Computed values

At the PBEsol on r2SCAN geometries level, one impact of a neutral 25 eV Ar atom on fluorinated monoclinic HfO2(-111), with 18.3 F per nm² (incident at 30° from the normal, on a line that passes 1.72 Å from F 1.0 Å above the top and 1.09 Å from Hf 0.5 Å below the top, slab at 0 K) (remark: not checked against measurements; one trajectory, not a mean) shows a ΔE from the pre-impact slab and free projectile to the relaxed slab and everything that left it, at rest of 0.95 eV. At the r2SCAN level, one impact of a neutral 25 eV Xe atom on Mo(110)(2×1)-O at half-monolayer coverage, threefold-hollow sites (incident along the normal, aimed at a point 0.1 Å from the highest Mo atom, on a line that passes 1.77 Å from O 1.1 Å above the top and 1.78 Å from O 1.1 Å above the top, slab at 0 K) (remark: not checked against measurements; one trajectory, not a mean) shows a ΔE from the pre-impact slab and free projectile to the relaxed slab and everything that left it, at rest of 0.43 eV.